Computed values

formula; symmetry; method; result
Ag2SnGeBr6; R3; HSE06 hybrid DFT; "theoretical lowest direct bandgap 3.08 eV; theoretical electronic band gap E_g with SOC included 2.87 eV; theoretical lowest direct bandgap including spin-orbit interaction 2.89 eV"
spinel Mn3MgLi2O8; -; r2SCAN+U; "magnitude of e²qQ/h at the Mg site 5.85 MHz; position of the highest-frequency peak in the magnesium NQR spectrum 1.75 MHz; main component V_zz of the EFG tensor at Mn -1.50 ×10²¹ V/m²; Mn quadrupolar asymmetry parameter η_Q 0.80; magnitude of e²qQ/h at the Mn site 12.0 MHz; position of the highest-frequency peak in the manganese NQR spectrum 3.27 MHz"